First-principles data

Crystal, System, Theory, Density of states within about 0.2 eV of the Fermi energy [states/eV per atom], Bilayer E_bind per unit area [J/m^2]
TaS2, "atomically thin sheet, two monolayers stacked with a 180° twist, sulfur over hollow sites", rev-vdW-DF2, 0.753, 0.421